Calculated properties

1. initially bare W(110), after adsorbing 4.7 N per nm², 0.85 nm² cell: r²SCAN+rVV10 (remark: from a provisional projection) back-bond strength as mean ICOHP before modification, W–W bonds that stay intact at surface W bonding to 1 added N -2.60 eV, avg. ICOHP (W–W back bonds, intact), after modification, surface W bound to 1 added N -2.33 eV